{"formula": "Ca₃MgF₈", "sg": "Pm-3m", "xc": "DFT (LDA)", "remark": "doubtful: it includes the strain energy of another functional's geometry", "CaF₂–MgF₂ mixing energy (Fm-3m endmembers as reference) [meV/atom]": 27.85}